Relaxed structures from a DFT study of a Ga vacancy near the interface of Al2O3 on Ga-terminated GaAs(001)

They can include metastable forms and reference structures, such as a clean host or a free molecule. Learned potentials proposed many of the starting structures, and made any amorphous part.

A periodic cell (Al56As48Ga55H2O95, charge -3), relaxed in HSE06:
256
Lattice="11.3358 0 0 0 11.3358 0 -0.0466 0.1965 31.2178" pbc="T T T"
Ga 8.685 8.702 0.142
O 1.741 4.129 0.223
Ga 2.613 8.822 0.166
Ga 8.159 2.776 0.265
Ga 5.791 5.552 0.294
Ga 0.159 11.242 0.271
Ga 5.256 0.484 0.494
Ga 2.853 2.926 0.948
As 9.82 4.321 1.37
As 1.273 7.182 1.452
As 7.072 7.292 1.483
As 4.094 10.059 1.695
As 9.905 10.075 1.721
As 1.325 1.352 1.888
As 6.954 1.487 1.88
As 4.364 4.47 1.926
Ga 8.46 5.761 2.902
Ga 11.209 2.983 2.972
Ga 2.688 5.86 3.015
Ga 5.608 8.622 2.993
Ga 11.298 8.551 3.034
Ga 8.447 0.062 3.177
Ga 2.769 0.026 3.272
Ga 5.688 2.996 3.317
As 1.32 4.365 4.428
As 9.845 7.143 4.427
As 4.156 7.243 4.447
As 9.838 1.581 4.492
As 6.994 9.976 4.515
As 4.188 1.525 4.586
As 7.127 4.46 4.555
As 1.31 9.944 4.57
Ga 11.244 0.116 5.906
Ga 2.721 2.956 5.921
Ga 5.578 5.821 5.89
Ga 11.256 5.762 5.889
Ga 8.433 8.549 5.899
Ga 5.608 0.092 5.965
Ga 8.46 2.969 5.962
Ga 2.773 8.593 5.963
As 1.322 1.518 7.34
As 7.02 1.54 7.34
As 4.17 4.376 7.299
As 1.332 7.173 7.329
As 6.994 7.19 7.349
As 9.833 10.011 7.301
As 9.867 4.369 7.362
As 4.171 10.025 7.364
Ga 8.429 0.094 8.739
Ga 2.751 5.767 8.746
Ga 2.742 0.102 8.785
Ga 11.247 2.928 8.782
Ga 5.575 2.953 8.751
Ga 8.416 5.765 8.776
Ga 5.581 8.609 8.786
Ga 11.261 8.617 8.756
As 1.326 4.366 10.145
As 4.162 1.538 10.164
As 9.825 1.494 10.173
As 6.995 4.347 10.187
As 4.145 7.182 10.166
As 9.834 7.202 10.16
As 1.335 10.012 10.206
As 7.009 10.044 10.152
Ga 5.589 0.113 11.587
Ga 11.242 0.105 11.637
Ga 8.394 2.889 11.617
Ga 2.716 2.952 11.572
Ga 5.569 5.787 11.604
Ga 11.267 5.792 11.592
Ga 8.408 8.619 11.583
Ga 2.737 8.561 11.661
As 9.839 4.34 12.949
As 1.318 1.569 13.002
As 4.103 4.38 12.962
As 6.968 7.243 12.983
As 4.223 10.002 12.968
As 9.833 9.98 13.015
As 6.964 1.506 13.065
As 1.308 7.138 13.081
Ga 8.369 5.744 14.3
Ga 2.691 11.343 14.319
Ga 5.446 2.97 14.407
Ga 8.426 11.374 14.449
Ga 11.267 3.031 14.467
Ga 5.533 8.572 14.542
Ga 11.25 8.614 14.535
Ga 2.833 5.79 14.553
As 6.829 4.505 15.705
As 4.071 1.456 15.764
As 9.826 1.539 15.794
As 9.764 7.003 15.818
As 1.552 9.867 15.809
As 1.379 4.32 15.992
As 3.953 7.418 15.952
As 7.112 9.966 15.987
Ga 0.204 0.152 16.905
Ga 8.12 2.895 16.897
Ga 5.765 0.339 17.11
Ga 5.546 6.137 17.182
Ga 2.509 2.519 17.39
Ga 0.113 5.971 17.387
Ga 8.269 8.136 17.387
O 6.891 1.724 17.883
O 0.694 7.603 17.852
O 1.266 1.235 18.114
O 6.663 7.47 18.06
H 5.085 5.325 18.432
O 11.034 10.51 18.416
O 8.62 3.636 18.495
O 3.554 3.344 18.577
O 4.751 10.973 18.59
Al 11.234 8.786 18.781
O 9.445 8.196 18.869
O 11.225 4.997 18.983
O 4.274 8.065 19.314
O 2.022 10.004 19.396
Al 7.496 2.345 19.502
Al 3.688 9.715 19.465
Al 0.971 11.383 19.533
Al 9.975 3.795 19.708
Al 6.052 7.694 19.8
Al 5.292 0.396 20.061
Al 4.39 3.504 20.06
O 6.326 3.697 20.132
O 6.973 0.598 20.269
O 9.097 2.22 20.295
Al 1.254 4.743 20.288
O 1.914 6.5 20.317
O 0.295 3.128 20.402
O 7.585 6.846 20.385
Al 3.575 6.998 20.631
Al 9.058 7.752 20.582
O 11.28 8.547 20.6
O 6.205 9.29 20.64
O 4.486 1.841 20.729
Al 7.227 5.161 20.83
O 10.869 11.298 20.82
O 9.049 4.781 20.945
O 5.225 6.324 20.894
O 1.814 0.911 20.995
O 3.013 4.268 21.003
O 4.189 10.715 21.079
O 8.818 9.362 21.274
Al 9.694 1.114 21.421
Al 0.618 7.071 21.445
Al 7.419 10.476 21.352
Al 10.498 9.797 21.648
Al 3.38 0.867 21.708
Al 0.87 2.189 21.737
O 0.339 5.282 21.747
O 3.51 8.331 21.759
O 9.951 7.092 22.081
O 8.509 0.298 22.315
Al 4.962 9.344 22.279
Al 9.999 5.253 22.445
O 6.805 5.146 22.561
O 10.728 1.829 22.672
O 1.999 2.837 22.872
Al 2.958 4.435 22.881
O 3.516 6.184 22.909
Al 5.406 6.296 22.904
O 6.413 10.414 22.911
O 1.081 7.689 23.03
O 6.062 7.96 23.007
O 6.698 2.116 23.275
O 3.938 0.856 23.372
O 4.576 3.84 23.441
O 9.077 3.867 23.415
O 10.839 9.749 23.366
Al 7.31 3.781 23.544
Al 2.83 7.838 23.46
O 3.801 9.472 23.781
Al 7.562 0.416 23.85
Al 5.052 2.132 23.87
Al 10.73 7.604 23.88
Al 9.873 2.447 24.084
O 10.674 5.816 24.076
Al 7.103 8.955 24.064
O 1.495 0.777 24.303
O 8.285 10.183 24.511
Al 0.402 10.754 24.536
Al 3.1 10.934 24.537
Al 1.566 2.638 24.648
O 2.148 4.433 24.578
O 8.866 7.801 24.704
O 5.275 6.199 24.775
O 8.743 1.447 24.907
O 11.183 3.1 25.036
O 6.761 4.165 25.15
Al 4.937 4.448 25.228
O 1.767 9.876 25.163
O 6.497 0.458 25.338
O 2.418 7.23 25.359
O 4.693 2.639 25.515
Al 10.885 4.814 25.453
Al 9.515 9.394 25.473
O 11.102 8.218 25.582
O 6.11 8.93 25.593
O 10.565 10.836 25.838
Al 2.303 5.535 25.94
O 3.999 11.405 26.002
Al 5.771 7.251 26.11
Al 1.451 8.483 26.143
Al 5.659 10.529 26.336
O 2.074 2.322 26.418
O 9.388 5.103 26.383
Al 7.734 1.19 26.458
Al 8.911 7.117 26.478
Al 3.758 1.731 26.606
O 3.836 4.934 26.584
Al 7.556 4.564 26.667
O 0.684 5.287 26.727
O 7.282 6.473 26.655
O 7.933 2.817 27.102
O 8.884 8.928 27.082
O 4.644 7.228 27.492
Al 10.526 11.101 27.562
O 6.647 0.21 27.733
O 2.129 8.986 27.748
Al 0.891 2.303 27.773
O 4.888 9.836 27.85
O 9.065 0.701 27.857
O 6.12 4.538 27.858
O 0.7 0.561 28.023
O 10.707 3.172 28.015
O 9.869 6.913 27.998
Al 10.386 5.186 28.115
O 4.392 1.72 28.236
Al 4.585 5.544 28.206
Al 3.804 8.538 28.347
Al 9.044 2.673 28.462
O 11.017 9.712 28.512
Al 9.666 8.561 28.732
Al 4.938 11.351 28.724
O 8.713 4.516 28.883
Al 1.462 10.352 28.855
O 1.872 2.824 29.145
O 3.165 5.299 29.135
O 3.068 11.287 29.247
Al 7.717 11.482 29.246
Al 7.02 4.898 29.318
Al 3.164 1.702 29.512
O 0.165 5.399 29.549
O 5.781 6.122 29.717
O 8.436 9.853 29.723
Al 1.768 4.582 29.756
O 8.318 1.867 29.925
O 3.562 8.425 30.036
O 6.026 11.455 30.138
H 10.778 0.956 30.377
O 9.811 7.738 30.462
O 1.22 10.152 30.66
O 6.887 4.25 30.946
O 3.919 1.963 31.065
Ga 10.897 6.274 31.107

A periodic cell (Al112As96Ga111H4O190, charge +1), relaxed in HSE06:
513
Lattice="11.3358 11.3358 0 -11.3358 11.3358 0 -0.0466 0.1965 31.2178" pbc="T T T"
Ga 8.664 8.696 0.15
O 1.767 4.126 0.212
Ga -2.671 8.696 0.164
Ga -8.769 8.831 0.232
Ga 2.579 8.819 0.209
O 1.74 15.428 0.231
Ga 0.135 11.248 0.312
Ga -11.205 11.259 0.313
Ga -3.18 14.094 0.259
Ga 8.166 14.082 0.266
Ga 5.797 16.846 0.346
Ga -5.548 16.851 0.316
Ga -6.083 11.817 0.488
Ga 5.262 11.81 0.461
Ga 2.868 14.236 0.944
Ga 2.86 2.924 0.962
As -1.521 4.297 1.389
As -1.523 15.634 1.385
As 1.263 7.157 1.467
As -4.269 7.271 1.5
As 7.065 7.269 1.482
As 1.255 18.494 1.473
As -7.244 10.066 1.712
As -1.439 10.052 1.743
As 4.102 10.056 1.686
As 9.89 10.055 1.733
As -9.997 12.686 1.906
As 1.347 12.671 1.902
As -4.376 12.802 1.874
As 6.954 12.793 1.869
As 4.37 4.448 1.958
As 4.36 15.767 1.957
Ga -2.875 5.741 2.926
Ga -2.878 17.077 2.916
Ga -0.121 2.971 2.993
Ga 2.69 5.849 3.033
Ga -5.731 8.612 3.007
Ga 5.609 8.61 2.994
Ga -0.113 14.3 2.982
Ga 2.687 17.176 3.033
Ga -0.036 8.531 3.054
Ga -0.044 19.871 3.052
Ga -2.886 11.381 3.191
Ga 8.443 11.377 3.187
Ga 2.788 11.345 3.287
Ga -8.557 11.362 3.299
Ga -5.637 14.304 3.33
Ga 5.696 14.296 3.329
As 1.327 4.353 4.449
As -1.482 7.122 4.45
As 1.325 15.682 4.45
As -1.489 18.459 4.443
As -1.497 1.561 4.503
As -7.174 7.221 4.461
As 4.162 7.232 4.458
As -4.333 9.961 4.534
As 6.997 9.957 4.529
As -1.486 12.896 4.505
As -4.205 4.427 4.571
As 1.329 9.922 4.582
As 4.203 12.837 4.613
As -7.133 12.851 4.617
As -4.201 15.77 4.57
As 1.316 21.264 4.58
Ga 2.734 2.952 5.938
Ga -0.065 5.748 5.91
Ga -5.747 5.796 5.903
Ga 5.588 5.806 5.892
Ga -2.889 8.534 5.913
Ga 8.442 8.533 5.907
Ga -0.073 11.431 5.912
Ga 11.251 11.437 5.911
Ga 2.735 14.276 5.935
Ga -0.073 17.082 5.903
Ga -2.865 2.947 5.978
Ga 2.788 8.575 5.98
Ga -5.709 11.414 5.981
Ga 5.626 11.408 5.983
Ga -2.861 14.286 5.973
Ga 2.779 19.907 5.966
As 4.191 4.368 7.323
As -1.476 9.991 7.326
As 9.845 9.995 7.319
As 4.183 15.689 7.332
As 1.345 18.486 7.349
As 1.336 1.501 7.351
As -1.451 4.345 7.381
As -4.323 7.167 7.368
As 1.354 7.152 7.361
As 7.007 7.171 7.362
As -7.151 10 7.366
As 4.194 10.003 7.389
As 1.343 12.83 7.362
As -4.294 12.861 7.365
As 7.04 12.852 7.371
As -1.458 15.687 7.381
Ga -2.878 11.414 8.746
Ga -0.068 2.909 8.788
Ga -2.891 5.746 8.783
Ga 2.784 5.755 8.769
Ga -5.744 8.59 8.78
Ga -0.051 8.594 8.776
Ga 5.614 8.595 8.796
Ga -8.568 11.418 8.768
Ga 2.772 11.417 8.794
Ga 8.456 11.412 8.759
Ga -0.071 14.245 8.781
Ga -5.739 14.281 8.763
Ga 5.597 14.266 8.769
Ga -2.913 17.082 8.781
Ga 2.763 17.083 8.765
Ga -0.059 19.937 8.757
As 1.373 4.326 10.165
As -1.468 7.173 10.2
As 4.186 7.183 10.206
As -4.312 10.023 10.152
As 1.376 9.987 10.244
As 7.044 10.015 10.193
As -7.145 12.837 10.165
As -1.483 12.819 10.197
As 4.197 12.832 10.204
As 9.859 12.807 10.206
As -4.324 15.674 10.222
As 1.335 15.674 10.174
As 7.018 15.673 10.21
As -1.492 18.526 10.169
As 4.16 18.51 10.191
As 1.365 21.334 10.208
Ga -0.029 0.091 11.638
Ga 2.757 2.894 11.571
Ga -0.002 5.758 11.587
Ga 5.587 5.78 11.634
Ga -2.944 8.584 11.564
Ga 8.453 8.601 11.612
Ga -5.703 11.441 11.581
Ga -0.06 11.421 11.625
Ga 5.643 11.418 11.618
Ga -2.924 14.205 11.626
Ga 8.42 14.212 11.609
Ga 2.736 14.252 11.566
Ga -0.083 17.105 11.579
Ga 5.591 17.118 11.603
Ga 2.789 8.552 11.689
Ga 2.757 19.902 11.661
As -1.424 4.301 12.942
As 4.153 4.305 12.957
As -4.368 7.239 13.033
As 7.046 7.204 13.046
As -7.073 9.998 12.987
As -1.533 9.987 12.985
As 1.354 12.863 13.041
As -1.504 15.679 12.972
As 4.121 15.69 12.953
As -1.43 21.312 13.046
As 1.375 1.524 13.06
As 1.412 7.085 13.129
As 4.275 9.984 13.092
As -4.346 12.823 13.086
As 7 12.828 13.101
As 1.298 18.467 13.069
Ga -2.901 5.708 14.225
Ga -0.16 8.528 14.349
Ga -8.454 11.424 14.375
Ga 2.877 11.489 14.396
Ga 8.575 11.456 14.434
Ga -0.075 14.342 14.415
Ga 5.462 14.295 14.394
Ga -5.758 14.357 14.446
Ga -2.988 16.973 14.422
Ga -0.019 3.006 14.476
Ga 5.828 8.717 14.538
Ga -2.927 11.344 14.469
Ga 2.774 17.066 14.456
Ga -0.073 19.9 14.547
Ga 2.841 5.583 14.567
Ga -5.774 8.633 14.577
H 3.916 6.332 15.493
As 1.277 10.097 15.645
As 6.922 15.788 15.613
As -1.554 7.015 15.786
As -9.76 9.941 15.781
As -7.151 12.874 15.848
As -1.557 12.931 15.751
As -1.434 1.571 15.868
As 1.339 15.673 15.946
As -4.652 15.987 15.861
As -1.579 18.365 15.915
As 4.008 18.583 15.885
As 7.295 10.107 16.037
As 4.06 12.965 15.969
As 1.399 4.254 16.064
As -4.23 9.97 16.067
Ga 5.125 7.754 16.693
As 2.136 8.075 16.703
Ga 8.118 14.209 16.926
Ga -3.224 14.374 16.854
Ga -11.058 11.555 16.973
Ga 0.032 11.663 17.032
Ga -5.712 5.926 17.083
Ga 5.785 11.697 17.1
Ga -5.499 11.739 17.237
Ga -0.023 5.845 17.305
Ga -3.069 8.105 17.341
Ga 0.161 17.326 17.367
Ga -3.16 19.495 17.447
Ga -8.668 13.915 17.52
Ga 2.329 14.047 17.554
Ga 2.684 19.93 17.708
O 0.784 7.714 17.84
O 3.582 8.419 17.767
O -4.629 7.269 17.93
O -4.296 13.094 17.862
O 6.855 13.09 17.92
O 0.929 19.018 17.94
O 6.372 7.701 18.116
O -9.933 12.562 18.162
O 1.222 12.609 18.189
H 5.028 16.306 18.169
O -2.532 14.982 18.441
O -0.119 21.774 18.447
O -2.794 3.682 18.505
O -0.353 10.558 18.452
O 4.77 10.849 18.519
O -6.992 8.387 18.699
O -6.517 11.28 18.727
O -7.764 14.974 18.666
O -1.828 8.12 18.812
Al -0.188 20.067 18.827
Al -0.137 8.875 18.866
O -1.899 19.422 18.911
O -0.241 5.11 18.982
O 2.874 15.084 18.988
O 0.007 16.388 18.957
O -8.966 9.983 19.201
Al 3.621 9.563 19.305
O 1.954 9.968 19.384
Al -10.139 11.306 19.516
Al -3.688 13.697 19.451
Al 7.432 13.736 19.544
Al -5.396 7.717 19.557
Al 0.973 11.402 19.611
Al -1.479 3.87 19.728
Al -1.222 15.158 19.674
Al -7.274 9.77 19.815
Al 5.938 7.586 19.897
Al 5.271 11.702 19.95
O -4.816 15.028 20.049
Al 4.334 14.975 20.106
O 6.234 15.069 20.148
Al -6.757 15.26 20.057
O 4.984 5.824 20.248
Al -6.078 12.146 20.162
Al 1.47 16.039 20.157
O 0.296 3.185 20.348
Al 1.107 4.833 20.286
O 1.744 6.616 20.294
O -3.857 6.973 20.327
O 6.937 11.952 20.27
O -4.36 12.082 20.322
O -2.122 13.592 20.283
O 9.065 13.597 20.302
O 2.008 17.867 20.314
O -6.158 6.264 20.431
O 4.178 8.175 20.425
O 0.401 14.479 20.393
O -3.86 18.13 20.381
Al -2.352 7.765 20.53
O -5.256 9.352 20.461
O 4.393 13.189 20.476
O -0.127 8.605 20.634
O 6.334 9.261 20.562
Al -2.373 19.035 20.633
O 0.075 19.912 20.595
Al -4.329 5.322 20.794
O 10.944 11.304 20.803
Al -3.968 16.411 20.809
O -2.432 4.875 20.907
Al 3.424 6.5 20.854
O -0.441 11.299 20.853
O -6.881 13.573 20.861
O -2.176 16.165 20.891
O 4.225 10.701 21.014
O -9.433 12.238 20.956
O 1.843 12.241 21.039
Al 3.598 18.113 21.02
O 2.894 4.597 21.108
O -2.607 9.404 21.127
O -7.544 8.53 21.217
O 8.869 9.357 21.223
Al -3.996 10.52 21.236
O -7.028 11.031 21.213
O 3.207 15.823 21.244
Al 7.466 10.486 21.279
Al -1.584 12.488 21.426
Al 9.741 12.458 21.355
Al 0.679 18.383 21.425
Al 0.456 7.1 21.469
Al 0.885 2.17 21.631
Al 3.458 12.211 21.642
Al -0.79 21.129 21.613
O 0.172 5.313 21.725
Al -0.978 9.842 21.665
O 0.429 16.607 21.7
Al 0.938 13.567 21.764
Al -7.937 12.516 21.857
Al 5.075 9.303 22.034
O -1.368 18.426 22.04
O -1.483 7.151 22.071
Al -6.33 9.319 22.293
O -2.748 11.583 22.276
O 8.565 11.62 22.257
Al -1.508 5.278 22.431
Al -1.247 16.57 22.411
O -4.542 16.5 22.493
O -0.582 1.881 22.605
O -4.569 5.261 22.562
O 3.546 6.643 22.686
O -0.557 13.203 22.676
O 2.159 2.694 22.78
O 6.459 10.349 22.846
Al 2.917 4.396 22.911
O 6.027 7.872 22.895
O -4.861 10.356 22.874
O 2.101 14.171 22.915
O 3.538 17.867 22.876
O 1.002 7.67 23.034
Al 2.979 15.828 23.027
O 1.082 19.029 23.036
O -5.312 7.908 23.059
Al 5.368 6.182 23.189
O 6.641 13.45 23.244
Al -5.952 6.206 23.316
O 3.656 9.364 23.307
O 4.016 12.1 23.298
O -4.647 13.436 23.289
O -0.531 21.038 23.347
O -2.374 3.851 23.358
O -0.601 9.697 23.375
O -2.288 15.19 23.355
O -7.356 12.155 23.486
Al -4.072 15.118 23.516
Al 7.167 15.141 23.511
O -6.764 15.761 23.472
O 4.642 15.72 23.59
Al 2.628 7.899 23.711
O -7.619 9.4 23.662
Al -3.662 11.693 23.796
Al 7.646 11.706 23.779
Al -0.655 18.952 23.843
Al 2.678 19.227 23.804
Al -0.728 7.611 23.868
Al -1.517 2.464 24
O -0.788 5.824 24.05
Al 7.097 8.887 24.019
O -0.66 17.158 24.043
Al -4.204 8.88 24.114
Al -1.475 13.802 24.064
Al 5.288 12.924 24.216
Al 3.085 10.856 24.327
O -9.861 12.04 24.281
O 1.526 12.004 24.259
Al -5.997 12.923 24.281
O 2.034 4.425 24.479
Al 0.411 10.661 24.492
Al -8.263 10.896 24.505
Al 0.381 22.017 24.521
Al 1.519 2.569 24.605
O -3.088 10.197 24.604
O 8.222 10.185 24.552
Al 1.553 13.961 24.647
O 2.068 15.832 24.609
O -2.556 7.823 24.706
O -2.541 19.148 24.651
O -0.194 3.091 24.949
O 5.259 6.308 24.945
O 1.818 9.64 24.927
O -2.562 12.733 24.877
O 8.746 12.738 24.852
O -0.163 14.442 25.01
O -6.083 6.295 25.068
O -9.575 9.745 25.101
O -4.574 15.552 25.131
O -4.908 11.842 25.24
O 6.403 11.858 25.2
O 6.754 15.521 25.176
Al -6.382 15.815 25.277
Al -0.516 4.8 25.411
O 2.349 7.162 25.392
O -6.712 14.012 25.432
O 4.562 13.958 25.415
Al 4.951 15.782 25.374
Al -0.456 16.16 25.435
O 6.058 8.951 25.535
Al -1.833 9.392 25.521
O 2.338 18.543 25.492
Al -1.874 20.715 25.488
O -0.294 8.18 25.577
O -5.229 8.963 25.641
O -0.307 19.521 25.577
O 10.565 10.79 25.828
O 3.989 11.359 25.811
Al 2.236 5.443 25.95
O -0.686 10.773 25.851
O -7.334 11.427 25.957
Al 2.257 16.826 26.066
Al 5.814 7.321 26.246
Al 1.37 8.442 26.177
Al -5.515 7.333 26.333
Al 5.645 10.521 26.326
O -1.963 16.468 26.328
Al 1.335 19.812 26.256
O 2.017 2.325 26.367
O -1.978 5.119 26.364
Al -5.686 10.53 26.394
Al -3.541 12.489 26.447
Al 7.777 12.5 26.426
O 2.004 13.612 26.386
Al -2.407 7.105 26.523
Al 3.668 13.005 26.543
Al -2.402 18.431 26.483
O 3.768 4.883 26.567
Al -7.633 13.108 26.588
Al -3.777 4.566 26.715
O 0.63 5.237 26.685
Al -3.772 15.908 26.687
O 3.772 16.199 26.668
O -4.037 17.836 26.728
O -4.028 6.502 26.797
O 0.625 16.598 26.768
O -3.423 14.13 27.038
O -2.452 8.915 27.108
O 7.908 14.124 27.057
O -2.487 20.236 27.077
O 4.61 7.235 27.526
O -6.727 7.241 27.6
Al -0.798 11.085 27.58
Al 10.519 11.092 27.556
O -4.658 11.501 27.63
O 6.678 11.473 27.586
O 2.085 9.016 27.702
Al 0.849 2.305 27.767
O 4.812 9.84 27.79
O -2.263 12.023 27.805
O 9.059 12.027 27.81
Al 0.847 13.633 27.787
O -5.284 15.87 27.8
O 6.056 15.86 27.837
O 2.084 20.346 27.786
O -6.514 9.849 27.858
O -0.674 3.167 27.985
O -1.42 6.91 28.004
O -10.653 11.896 28.009
O 0.694 11.891 28.046
O -0.671 14.504 28.001
O -1.436 18.25 27.989
Al -0.98 5.167 28.118
O 4.34 12.974 28.146
Al -0.958 16.518 28.112
Al 4.515 5.541 28.215
O -6.988 13.043 28.203
Al 3.738 8.533 28.343
Al 4.518 16.88 28.279
Al -2.332 2.658 28.44
Al -7.589 8.545 28.412
Al -2.334 14.01 28.433
O -0.325 9.696 28.528
O -0.341 21.034 28.495
Al 4.835 11.297 28.741
O -2.702 4.507 28.792
Al -1.675 8.546 28.775
Al -6.512 11.336 28.764
O -2.713 15.857 28.76
Al -1.697 19.885 28.75
Al 1.429 10.341 28.909
Al -9.92 10.364 28.911
O 3.024 5.378 29.032
O 1.851 2.845 29.106
O 1.872 14.18 29.106
O 3.022 16.74 29.102
Al -3.651 11.461 29.232
Al 7.692 11.453 29.203
Al -4.381 4.861 29.317
O -8.321 11.315 29.271
O 3.031 11.281 29.265
Al -4.393 16.203 29.289
Al 3.144 13.046 29.487
Al -8.204 13.072 29.519
O 0.097 5.352 29.567
O 0.092 16.692 29.582
O 5.67 6.039 29.719
O -2.917 9.848 29.724
O 8.416 9.838 29.7
Al 1.718 4.593 29.754
O -5.652 6.034 29.752
Al 1.71 15.923 29.778
O -3.055 13.193 29.877
O 8.283 13.181 29.885
O 3.489 8.488 30.016
O -7.801 8.493 30.089
O 6.006 11.445 30.055
O -5.34 11.465 30.084
H -0.566 0.966 30.396
H -0.576 12.294 30.406
O -1.552 7.724 30.474
O -1.555 19.064 30.459
O 1.187 10.149 30.695
O 1.175 21.489 30.693
O -4.438 15.576 30.922
O 6.906 15.568 30.949
O -7.406 13.316 31.045
O 3.944 13.307 31.011
Ga -0.471 6.257 31.134
Ga -0.481 17.604 31.136
